Calculated properties

Ti6NO2 (P-31m) by MACE-MPA-0 (machine-learned potential) -> second-order elastic constant C44 101.0 GPa, Poisson's ratio from the Hill-averaged bulk and shear moduli 0.275, polycrystalline longitudinal sound velocity 7.981 km/s, speed of sound (shear waves, polycrystal) 4.444 km/s, θ_D from the mean sound velocity 639.1 K
AuBiAs(0 0 1) surface (P213), d_slab = 13.1 Å by BEEF-vdW -> calculated band-gap energy 0.00 eV
Ir2NiCu2Al3 (Cmm2), Va_Cu×, pure-element reservoirs, 32-atom supercell by r²SCAN+rVV10+SOC (remark: doubtful: it includes the strain energy of another functional's geometry) -> formation energy E_f 1.17 eV
Sr2NF, (001) film, about 13 Å thick by HISS+SOC -> calculated minimum direct band gap 1.927 eV